DFT results

Calculations on an O vacancy near the a-Al2O3/monolayer-MoS2 interface (5.3 Å deep in amorphous Al2O3 from interface 2, site coordinated to 3 Al, E_F = 0 measured from the VBM of 1L MoS2, molecular O2 reference) with r²SCAN+rVV10 (remark: one site in one model; a nearby site is lower; a lower state of another sort isn't counted; not converged with the cell's size; a lower structure may be missing; not checked against measurements) yield a defect formation energy in charge state +2 of 1.98 eV.
With rev-vdW-DF2, we obtain for SiH2CH3 on CO-covered, Si-terminated CoSi2(111) (CO coverage 3.6 nm⁻²) (cell cross-section 1.12 nm^2) (remark: this method missed its lab check on clean surfaces) a ΔE_f (vs. CH4(g), SiH4(g), H2(g)) of -0.44 eV and a ΔE_ads relative to the clean surface (positive = weaker adsorption) of 0.19 eV.
Calculations on a near-interface Se vacancy in the amorphous Al2O3/monolayer WSe2 stack (1.6 Å into the monolayer WSe2 from interface 1, at a site bonded to 3 W, Fermi level at the VBM of monolayer WSe2, against trigonal Se) with r²SCAN+rVV10 (remark: one site in one model; not checked against measurements) yield a defect formation energy in charge state -1 of 4.22 eV.
Calculations on atomic N adsorbed on Ru(0001) precovered with 1.3 dmbd per nm² (1.59 nm² cell, dmbd: 2,3-dimethylbutadiene) with RPBE//rev-vdW-DF2 (remark: the same calculation in rev-vdW-DF2 missed its lab check on clean surfaces) yield a ΔE_f [NH3(g)/H2(g) reference] of 0.01 eV.
Calculations on a substitutional fluorine impurity (F_O) in amorphous In2O3 (O site, host d(O–In) = 2.10, 2.18, 2.21, 2.22 Å, E_F = E_CBM, μ = ½E(F2) and ½E(O2)) with HISS (remark: a learned potential made the glass; not checked against measurements; one site in one model) yield a formation energy in charge state +1 of -1.17 eV.
Calculations on interstitial H in amorphous In-Si-Zn-O with an In:Si:Zn atomic ratio of 3:1:2 (mean over sites, Fermi level at the conduction band minimum, against ½H2) with DFT-HSE06 (remark: a learned potential made the glass; not checked against measurements; some of its traps are shallow in r2SCAN, and may ionise in a larger cell) yield a formation energy in charge state -1 of 0.43 eV.
With DFT-HSE06, we obtain for H interstitial near the interface between Al2O3 and In-terminated InAs(001) (2.0 Å into the InAs from interface 2, the lower cation-terminated (001) face of InAs against Al2O3, bonded to 1 As at charge +1, bonded to 1 In at charge -1, Fermi level at the VBM of InAs, against H2 molecules) (remark: one site in one model; not checked against measurements) a defect formation energy in charge state 0 of 0.94 eV and a defect formation energy in charge state -1 of 1.40 eV.
Calculations on SiH2CH3 adsorbed on Si-terminated C54-TiSi2(111) precovered with 8.8 Si per nm² (1.36 nm² cell) with r²SCAN+rVV10//rev-vdW-DF2 (remark: the same calculation in rev-vdW-DF2 missed its lab check on clean surfaces) yield a ΔE_f (vs. CH4(g), SiH4(g), H2(g)) of -0.50 eV and a ΔE_ads relative to the clean surface (positive = weaker adsorption) of -0.20 eV.
Calculations on atomic oxygen adsorbed on iridium (111) with CO preadsorbed at 3.9 per nm² (cell cross-section 1.03 nm^2) with optB88-vdW//rev-vdW-DF2 (remark: the same calculation in rev-vdW-DF2 missed its lab check on clean surfaces) yield a ΔE_f [H2O(g)/H2(g) reference] of 0.41 eV and a ΔE_ads relative to the clean surface (positive = weaker adsorption) of 0.01 eV.
Calculations on V_O near the amorphous-Al2O3/SnO(001) interface (3.8 Å deep in amorphous Al2O3 from interface 2, site coordinated to 3 Al, E_F = 0 measured from the SnO VBM, molecular O2 reference) with r²SCAN+rVV10 (remark: one site in one model; a nearby site is lower; a lower state of another sort isn't counted; not converged with the cell's size; a lower structure may be missing; not checked against measurements) yield a defect formation energy in charge state +2 of 8.77 eV.
With DFT-r2SCAN, we obtain for V_O near the interface of nitrided SiO2 on Si(001) (0.1 Å deep in amorphous SiO2 measured from interface 1, site bonded to 2 Si atoms, Fermi level at the VBM of Si, O2 molecules as reservoir) (remark: one site in one model; not checked against measurements) a defect formation energy in charge state 0 of 5.09 eV.
Calculations on CF3C(O)2CC(CF3)O on Rh(100) with rev-vdW-DF2 (remark: this method missed its lab check) yield a formation energy relative to H2O(g), CH4(g), HF(g) and H2(g) of 9.24 eV.
With DFT-HSE06, we obtain for a near-interface oxygen vacancy in the HfO2/Ga-terminated GaAs(001) stack (4.4 Å into the amorphous HfO2 from interface 2, the lower cation-terminated (001) face of GaAs against HfO2, at a site bonded to 3 Hf, Fermi level at the VBM of GaAs, against O2 molecules) (remark: one site in one model; a lower structure may be missing; not checked against measurements) a defect formation energy in charge state +2 of 3.04 eV.
Calculations on SiI2OH adsorbed on the Si-terminated Mo5Si3(110) surface with r²SCAN+rVV10//rev-vdW-DF2 (remark: the same calculation in rev-vdW-DF2 missed its lab check; some starts fell apart, so it may be short-lived) yield a formation energy relative to H2O(g), SiH4(g), HI(g) and H2(g) of -3.92 eV.
With rev-vdW-DF2, we obtain for NH2NH adsorbed on Mo(321) precovered with 1.2 C6H6 per nm² (1.67 nm² cell) (remark: this method missed its lab check on clean surfaces) a ΔE_f [NH3(g)/H2(g) reference] of -0.22 eV.
Calculations on F_O in amorphous In-Ga-Zn-O (In:Ga:Zn = 1:1:2) (at a host O position coordinated by In (2.04 Å), Zn (2.07 Å), Zn (2.10 Å), In (2.17 Å) before substitution, with the Fermi level at the conduction band bottom and ½F2, ½O2 as references) with HISS (remark: a learned potential made the glass; not checked against measurements; one site in one model) yield a formation energy in charge state +1 of -0.91 eV.